Computed values

SiGe:Zn (F-43m, [Zn] = 1.5×10²¹ cm⁻³, 6.25% of the Ge sublattice), neutral dopants periodically arranged in the ordered alloy, cell fixed to the undoped r2SCAN one, site point group -43m | r²SCAN (remark: not checked against measurements) | mean bond distance between the zinc atom and its first neighbours: 2.367 Å | Zn offset from the regular lattice position: 0.00 Å | average bond length of the replaced host atom before doping: 2.402 Å